orthorhombic CN4Si2 (Aea2), P_i defect | DD-RSH-CAM | distance from the P atom to its nearest neighbour, N (charge +3) 1.76 Å | distance from the P atom to its nearest neighbour, N (charge +2) 1.78 Å | distance from the P atom to its nearest neighbour, N (charge +1) 1.73 Å | distance from the P atom to its nearest neighbour, C (charge 0) 1.74 Å | distance from the P atom to its nearest neighbour, C (charge -1) 1.78 Å | distance from the P atom to its nearest neighbour, C (charge -2) 1.85 Å